According to r2SCAN+rVV10, single-atom Al on a free-standing graphene monolayer with a 4-atom vacancy (central C + 3 first neighbours) (landing site, 68 atoms in the sheet supercell) has a work function (on the atom's side) of 4.83 eV.

At the rev-vdW-DF2 level, an adlayer of acac on Ru/Si-terminated CsCl-type RuSi(110) (1.7 nm² cell, acac: acetylacetonate) (remark: the surface itself rearranges; a forced packing, past saturation) shows a work function (4.7 per nm²) of 4.57 eV and a mean Bader charge per adsorbate (4.7 per nm²) of -1.07 e.

At the DFT-r2SCAN level, a self-supporting film (orientation (001), thickness 0.63 nm) of orthorhombic iridium monosilicide (space group Pnma) (atomic layers: 8, termination: Si on Ir (both surfaces), as-cut outer layer spacing: 0.89 Å) (remark: this method missed its lab check on elements' work functions) shows a work function of 5.01 eV.

At the DFT-r2SCAN level, an unsupported nanowire of diameter 0.57 nm with its axis along [110], made of cubic rhodium aluminide (space group Pm-3m) (8 atoms per unit cell, composition Al4Rh4) (remark: this method missed its lab check on elements' work functions) shows a work function of 4.31 eV.

According to rev-vdW-DF2, an adlayer of chd on Rh(111) (1.01 nm² cell, chd: 1,3-cyclohexadiene) (remark: a forced packing, past saturation) has a work function (4.0 per nm²) of 3.60 eV and a mean Bader charge per adsorbate (4.0 per nm²) of -0.23 e.

At the r2SCAN+rVV10 level, a pseudomorphic Zn film on Al(100) (film thickness of 2 monolayers) shows a work function of 4.40 eV, a shortest distance from the first layer to substrate Al of 2.74 Å and a magnitude of the top layer's Hirshfeld spin moment per atom of 0.00 μB.

At the RPBE on rescaled r2SCAN geometries level, an unsupported nanowire of diameter 1.33 nm with its axis along [110], made of cubic tantalum (space group Im-3m) (36 atoms/cell) (remark: this method missed its lab check on elements' work functions) shows a work function of 3.66 eV.

According to rev-vdW-DF2, CH(ads) on Al3Sc(111), mixed Al–Sc termination (supercell area of 1.16 nm²) (remark: the surface itself rearranges; may be far too high, as forms that rebuild the surface were set aside) has a work function (8.6 per nm²) of 3.23 eV and a work function (9.5 per nm²) of 3.54 eV.

According to DFT-r2SCAN, a self-supporting film (orientation (111), thickness 3.1 nm) of cubic copper (space group Fm-3m) (15-atomic-layer slab, ordered N adsorption on the top side at a coverage of 9 × 10¹⁴ atoms/cm²) (remark: this method missed its lab check on elements' work functions; the adsorbed layer is unstable against desorbing as molecules) has a work function (mean of the top and bottom faces) of 5.74 eV.

At the rev-vdW-DF2 level, NH2(ads) on CoSi2(110), mixed Co–Si termination (supercell area of 1.21 nm²) shows a work function (13.2 per nm²) of 2.49 eV and a mean Bader charge per adsorbate (13.2 per nm²) of -0.68 e.

According to RPBE//r2SCAN+rVV10, the clean NiAl(110) surface after uptake of 4.3 H atoms/nm² (0.92 nm² supercell) (remark: r2SCAN+rVV10 missed its lab check on level shifts) has a work function of 4.41 eV and a change in work function from the unmodified surface of -0.21 eV.

According to r2SCAN+rVV10, one Zn atom on free-standing graphene with a Stone-Wales defect (where it lands, in a periodic sheet of 72 atoms) has a work function (on the atom's side) of 4.38 eV.

According to r2SCAN+rVV10, one Co atom on free-standing graphene with a trivacancy (where it lands, in a periodic sheet of 69 atoms) has a work function (on the atom's side) of 4.45 eV.

At the PBEsol on rescaled r2SCAN geometries level, a self-supporting film (orientation (110), thickness 0.73 nm) of cubic silver (space group Fm-3m) (5-layer slab) (remark: this method missed its lab check on elements' work functions) shows a work function of 4.31 eV.

At the rev-vdW-DF2 level, Al(CH3)/Mo(321) (supercell area of 1.11 nm²) shows a work function (0.9 per nm²) of 4.20 eV, a mean Bader charge per adsorbate (0.9 per nm²) of 0.36 e, a work function (3.6 per nm²) of 4.12 eV, a mean Bader charge per adsorbate (3.6 per nm²) of 0.31 e, a work function (4.5 per nm²) of 4.24 eV and a mean Bader charge per adsorbate (4.5 per nm²) of 0.28 e.

According to rev-vdW-DF2, HCOO/Ir(211) (supercell area of 1.09 nm²) has a work function (8.2 per nm²) of 4.97 eV, a mean Bader charge per adsorbate (8.2 per nm²) of -0.48 e, a work function (9.1 per nm²) of 4.78 eV, a mean Bader charge per adsorbate (9.1 per nm²) of -0.48 e, a work function (11.0 per nm²) of 6.56 eV and a mean Bader charge per adsorbate (11.0 per nm²) of -0.45 e.

According to r2SCAN+rVV10, a pseudomorphic Ni film on Pt(110) (1-ML overlayer) (remark: the slab's magnetism may be an artefact) has a work function of 4.52 eV, a shortest distance from the first layer to substrate Pt of 2.46 Å, a Bader charge per atom of the first layer of 0.45 e, a magnitude of the top layer's Hirshfeld spin moment per atom of 1.19 μB and a top layer's d-band centre relative to the Fermi level of -1.81 eV.

According to rev-vdW-DF2, the SiF adlayer on the Si-terminated C54 TiSi2(111) surface (supercell area of 1.36 nm²) (remark: at best metastable in rev-vdW-DF2) has a work function (5.9 per nm²) of 5.85 eV and a mean Bader charge per adsorbate (5.9 per nm²) of -0.18 e.

At the rev-vdW-DF2 level, atomic Mo adlayer on Si-terminated Mo3Si(110) (supercell area of 1.35 nm²) (remark: lies above a mixture of thinner and denser layers in rev-vdW-DF2) shows a work function (3.0 per nm²) of 4.29 eV, a mean Bader charge per adsorbate (3.0 per nm²) of 0.10 e, a work function (5.9 per nm²) of 4.19 eV, a mean Bader charge per adsorbate (5.9 per nm²) of 0.07 e, a work function (8.9 per nm²) of 4.30 eV and a mean Bader charge per adsorbate (8.9 per nm²) of 0.05 e.

At the PBEsol on rescaled r2SCAN geometries level, a free-standing 0.64 nm thick (100) film of TiN (space group Fm-3m) (3 atomic layers, with 5.6 O atoms/nm² adsorbed in an ordered layer on the top face) (remark: this method missed its lab check on elements' work functions; partly reconstructed from the ideal cut) shows a work function (mean of the top and bottom faces) of 4.95 eV.

According to PBEsol on rescaled r2SCAN geometries, an unsupported nanowire of diameter 0.43 nm with its axis along [110], made of cubic zirconium nitride (space group Fm-3m) (4 atoms per unit cell, composition Zr2N2) (remark: this method missed its lab check on elements' work functions; counted from a Fermi level inside its gap) has a work function of 3.49 eV.

At the RPBE on rescaled r2SCAN geometries level, a free-standing 0.45 nm diameter [111] nanowire of Al (space group Fm-3m) (7 atoms per repeat) (remark: this method missed its lab check on elements' work functions; may not be converged in k-points) shows a work function of 4.35 eV.

At the r2SCAN+rVV10 level, a pseudomorphic Cu film on Zn(0001) (1-ML overlayer) shows a work function of 5.01 eV, a shortest distance from the first layer to substrate Zn of 2.57 Å, a Bader charge per atom of the first layer of -0.08 e, a magnitude of the top layer's Hirshfeld spin moment per atom of 0.00 μB and a top layer's d-band centre relative to the Fermi level of -2.58 eV.

At the r2SCAN+rVV10 level, Au on free-standing pristine graphene under +2% biaxial strain (tensile) (landing site, 72 atoms in the sheet supercell) shows a work function (on the atom's side) of 4.72 eV.